According to CAM-B3LYP+SOC, BeCuAgGeS4 (I-4) has a calculated band gap of 4.55 eV.

At the optPBE-vdW level, Na2LiFe3O6 (#12) shows a density of states within about 0.4 eV of the Fermi level of 0.594 states/eV per atom, a spin polarisation near the Fermi level of -6.58 % and a largest spin moment on one atom of 3.906 μB.

According to r2SCAN, NaInS2 (#160) (at the lattice parameters of NaScS2) has a mean distance to the nearest neighbour of 2.677 Å and a mean distance from the In site to its 6 nearest neighbours of 2.620 Å.

At the PBEsol level, NaLiPdF6 (#149) shows a static dielectric constant of 5.1.